1. 4H-SiC(000-1), with one H on each top C atom, after replacing 1.0 H per nm² by I, reaction H(surface) + 1/2 I2(g) → I(surface) + 1/2 H2(g), 0.98 nm² cell: r2SCAN+rVV10 (remark: this method missed its lab check on metals; on the hexagonally stacked one of this polytype's two terraces) mean reaction energy between zero coverage and this coverage 0.20 eV